Crystal & Symmetry & expt. & Method & Remark & Result \\
\hline
YFe2Si3 & P-3m1 & - & PBEsol & - & average volume per atom 14.1 Å³/atom \\
Mg11V10O21 & C2/m & - & r2SCAN & - & net spin moment 0.00 μB per atom \\
gallium monoarsenide & - & electronic permittivity = 10.9 (300 K) & r2SCAN & - & r2SCAN high-frequency relative permittivity 11.67 \\
Hf2NI2 & P-3c1 & - & r2SCAN+rVV10 & - & ΔHf -1.11 eV/atom \\
Ca10V6O25 & P-6 & - & r2SCAN+U & - & ρ 3.12 g/cm3; energy relative to competing phases -9 meV per atom \\
PbBi2V2MoO12 & P-4 & - & r2SCAN & - & average volume per atom 13.7 Å³/atom \\
Zn26CrO27 & Fm-3m & - & r2SCANh & the magnetic order is undecided & net spin moment 0.06 μB per atom \\
Ti2RuIr2Ge2 & I-42d & - & DD-RSH-CAM with spin-orbit coupling & - & calculated band gap 0.77 eV \\